Computed values

formula	case	functional	remark	peak cross-section of the O K-edge absorption (1st of 2 peaks) [Mb]	peak cross-section of the O K-edge absorption (2nd of 2 peaks) [Mb]
a-InGaZnO₄	O atom (neighbours Zn at 2.10 Å (which has 4 O), In at 2.11 Å (4 O), In at 2.28 Å (5 O), In at 2.42 Å (5 O); 2.45 Å from the defect) at an O vacancy (charge 0; the missing O was bonded to 3 In; nearest metals In at 1.7 Å, In at 1.8 Å, In at 2.1 Å, Zn at 3.1 Å and In at 3.2 Å), broadened by 1 eV, energy scale aligned to the experimental peak of ZnO	LAK with a full core hole on r2SCAN geometries	not checked against measurements; a learned potential made the glass	0.74	0.93